Computed values

* monoclinic HfO2 [P21/c], Tc on Hf's site, charge 0, spin 3/2, about C1 symmetry, nucleus: Hf with 7 O at 2.04 to 2.22 Å, 3.17 Å from the atom with the most spin: r²SCAN on HSE06 geometries net spin on the atom (in its Voronoi cell) 0.004 electrons